Calculated properties

- a-La2Si2O7, reaction Si-O + H2S → Si-SH + H-O of one molecule with one Si-O bond, at one 1.61 Å bond between the attacked Si (bonded to 4 O) and the leaving O (bonded to 1 Si and 2 La, at 99° and 109° to the bond), selected for its low transition state: transition-state theory on r²SCAN+rVV10 (remark: not checked against measurements; a learned potential made the glass; other bonds change too; may be several orders of magnitude too high; the search is unsure in glasses with a metal; includes the molecule's move from another atom, where it may react more easily; the attacked bond doesn't fully break; no tunnelling or back reaction) log10(k/s⁻¹) at 25 °C, with the molecule already next to the bond 5.9
- outward Cl diffusion at Ti5Si3(0001) (Si/Ti termination), chlorine at 2.1 atoms per nm², moving from its lowest energy minimum at depths of 2.15 to 4.3 Å to its lowest at depths up to 2.15 Å: rev-vdW-DF2 + harmonic transition-state theory (remark: not checked against measurements) log10 k (k in s⁻¹) at 200 °C -21.9, log10 k (k in s⁻¹) at 300 °C -15.8, log10 k (k in s⁻¹) at 400 °C -11.6
- outward diffusion of O at the Al/Rh-terminated RhAl(110) surface, 1.3 O atoms/nm², from its most stable site 2.15 to 4.3 Å deep to that up to 2.15 Å deep: RPBE + harmonic transition-state theory on rescaled rev-vdW-DF2 geometries and vibrations (remark: not checked against measurements) log10 k (k in s⁻¹) at 200 °C 11.0, log10 k (k in s⁻¹) at 300 °C 11.4, log10 k (k in s⁻¹) at 400 °C 11.7
- outward diffusion of H at the Si-terminated ZrSi2(021) surface, axes c < a < b, 1.6 H atoms/nm², from its most stable site 2.58 to 5.16 Å deep to that up to 2.58 Å deep, no tunneling: rev-vdW-DF2 + harmonic transition-state theory (remark: not checked against measurements) log10 k (k in s⁻¹) at 200 °C 10.9, log10 k (k in s⁻¹) at 300 °C 11.3, log10 k (k in s⁻¹) at 400 °C 11.6